Calculated properties

gas-phase ion-pair formation e⁻ + CoCp(CO)(CNMe) → CoCp(CO)⁺ + CNMe⁻ (as loosely held pieces) + e⁻, CNMe: methyl isocyanide by ωB97M-V//ωB97X-D3(BJ) (remark: not checked against measurements; far from the other functionals; the double hybrid and the other functionals disagree; a ground state's spin is unsure) → thermochemical threshold energy at 0 K 8.57 eV
gas-phase ion-pair formation e⁻ + SnCl2(NMe2)2 → SnCl2(NMe2)⁻ + NMe2⁺ (rearranged) + e⁻ by PBE0-D3(BJ)//ωB97X-D3(BJ) (remark: not checked against measurements) → thermochemical threshold energy at 0 K 4.87 eV
the gas-phase dissociative ionization e⁻ + TiH(vinyl)3 → Ti(vinyl)3⁺ + H + 2 e⁻ by ωB97M-V//ωB97X-D3(BJ) (remark: not checked against measurements) → thermochemical threshold energy at 0 K 8.59 eV
gas-phase dissociative electron attachment e⁻ + AlMe2(dmp) → AlMe(dmp) + CH3⁻, dmp: 3-dimethylaminopropyl by CCSD(T)//ωB97X-D3(BJ) (remark: not checked against measurements) → thermochemical threshold energy at 0 K 3.60 eV
gas-phase ion-pair formation e⁻ + GeF(hmds) → Ge(hmds)⁺ + F⁻ + e⁻, hmds: bis(trimethylsilyl)amido by r2SCAN-D4//ωB97X-D3(BJ) (remark: not checked against measurements) → thermochemical threshold energy at 0 K 7.97 eV
gas-phase reaction Nb(iPr)Cl4 + e⁻ → iPr⁺ + NbCl4 + 2 e⁻ by PBE0-D3(BJ)//ωB97X-D3(BJ) (remark: not checked against measurements) → thermochemical threshold energy at 0 K 8.73 eV
the gas-phase dissociative ionization e⁻ + CrCp(CO)(NO) → CrCp(CO)⁺ + NO + 2 e⁻ by B2GP-PLYP-D3(BJ)//ωB97X-D3(BJ) (remark: not checked against measurements) → thermochemical threshold energy at 0 K 8.31 eV
gas-phase dissociative ionization e⁻ + Nb(O)HEt2 → Nb(O)Et2⁺ + H + 2 e⁻ by CCSD(T)//ωB97X-D3(BJ) (remark: not checked against measurements; some of this molecule's thresholds have a large triples correction) → thermochemical threshold energy at 0 K 9.50 eV
the gas-phase dissociative ionization e⁻ + Ti(NHMe)(NMe2)3 → Ti(NHMe)(NMe2)2 + NMe2⁺ (rearranged) + 2 e⁻ by ωB97M-V//ωB97X-D3(BJ) (remark: not checked against measurements) → thermochemical threshold energy at 0 K 8.97 eV
gas-phase dissociative electron attachment e⁻ + V(SMe)4 → V(SMe)3 + SMe⁻ by B2GP-PLYP-D3(BJ)//ωB97X-D3(BJ) (remark: not checked against measurements) → thermochemical threshold energy at 0 K 1.48 eV
gas-phase dissociative electron attachment e⁻ + La(OEt)3 → La(OEt)2⁻ + OEt by B2GP-PLYP-D3(BJ)//ωB97X-D3(BJ) (remark: not checked against measurements; a structure keeps a stray imaginary mode) → thermochemical threshold energy at 0 K 3.98 eV
gas-phase dissociative ionization e⁻ + WHEt5 → WEt5 + H⁺ + 2 e⁻ by PBE0-D3(BJ)//ωB97X-D3(BJ) (remark: not checked against measurements) → thermochemical threshold energy at 0 K 15.67 eV